an O dangling bond (backed by two Hf) with F in place of the O near the interface of amorphous HfO2 on monolayer WSe2, 1.5 Å into the amorphous HfO2 from interface 1 by HSE06+D3(BJ) (remark: one site in one model; shallow levels aren't counted) -> charge state stable throughout the bandgap of single-layer WSe2 0.00 e